Calculated properties

With transition-state theory on optB88-vdW//r²SCAN+rVV10 (no better than guessing on published processes), we obtain for the initial uptake of (1-ethyl-1,4-cyclohexadiene)(ethylbenzene)ruthenium after the inhibitor pyridine (100 Pa; a layer with a one-molecule gap in each cell wherever it stays) on clean (100) face of TiN versus amorphous Si3N4 carrying 4.3 NH2 and 4.3 NH groups per square nanometer (precursor partial pressure 10 Pa) (remark: r2SCAN+rVV10 missed its lab check on sticking probabilities; first steps on ideal surfaces, not a film's selectivity; one patch of a glass that a learned potential made; the limits are for a further step that takes 1 s or no time; the slab has a lower form; this approach missed its lab check on selectivity; uptake on Si3N4 is rough; uptake on TiN(100) may be too low) a lower limit of log10(uptake rate on TiN(100) / uptake rate on Si3N4) at 150 °C of -36.7, a lower limit of log10(uptake rate on TiN(100) / uptake rate on Si3N4) at 250 °C of -29.4, a lower limit of log10(uptake rate on TiN(100) / uptake rate on Si3N4) at 350 °C of -24.5, an upper estimate of the log10 relative uptake rate, TiN (100) versus Si3N4, at 150 °C of -30.1, an upper estimate of the log10 relative uptake rate, TiN (100) versus Si3N4, at 250 °C of -25.6 and an upper estimate of the log10 relative uptake rate, TiN (100) versus Si3N4, at 350 °C of -22.4.